Computed values

Crystal & Symmetry & System & Functional & Remark & Result \\
\hline
monoclinic Ba$_2$Sr$_2$ZnHgBi$_4$ & #8 & - & r²SCAN & - & volume per atom 36.5 Å³ per atom \\
triclinic Cu$_2$ZrSTe$_2$ & #2 & neutral Te vacancy (4-fold site), vs. pure elements, 24 atoms/cell & HSE & doubtful: it includes the strain energy of another functional's geometry & ΔE$_f$ 3.33 eV \\
tetragonal HfZr$_3$CN$_3$ & #99 & W substitutional on Zr (next to 6 N), 1-in-12 replacement & HSE & - & density of states within about 0.4 eV of the Fermi energy 0.243 states/eV per atom \\
orthorhombic Pt$_3$Ge$_2$ & #63 & Re substitutional on Pt (10-fold site), 1-in-18 replacement & HISS & - & density of states within about 0.4 eV of the Fermi energy 0.303 states/eV per atom \\
Hf$_2$TiSe$_4$Te$_2$ & - & neutral Se vacancy (site 2 of 4) in a sheet, supercell of 27 atoms & GGA-PBEsol & - & density of states within about 0.4 eV of the Fermi energy 0.478 states/eV per atom \\
Ca2Pt3Sb & R-3m & neutral Ca-on-Sb antisite, 24-atom cell & optB88-vdW & - & density of states within about 0.4 eV of the Fermi energy 0.498 states/eV per atom \\
monoclinic Hf$_2$CoSn(100) surface & #11 & 10.9 Å slab & r²SCAN & - & workfunction 4.33 eV \\
rhombohedral CoSnF$_6$ & #148 & Mn substitutional on Co, 1-in-4 replacement & r²SCAN+rVV10 & doubtful: it includes the strain energy of another functional's geometry & substitution energy E$_{sub}$ -2.07 eV \\